First-principles data

crystal; space group; method; average volume per atom [Å3/atom]
rhombohedral Mg4S4SeZn; R3m; DFT (PBEsol); 22.5